Calculated properties

Hf on Si's site near the interface of monoclinic HfO2(001) on amorphous SiO2, interface 2, depth 1.6 Å into a-SiO2, 4 oxygen neighbors; HISS (remark: one site in one model; includes a wider rearrangement of the stack; its depth differs with its charge; the same calculation in HSE06 missed its lab check); E_t − E_V (+1/0, m-HfO2): 0.11 eV